First-principles data

According to r2SCAN, MgCo2Si (P4/mmm) has a magnetic moment per atom of 0.00 Bohr magnetons per atom.

According to r2SCAN, a (001) slab of scheelite-type LiScF₄ has a γ_surf of 0.54 J/m2.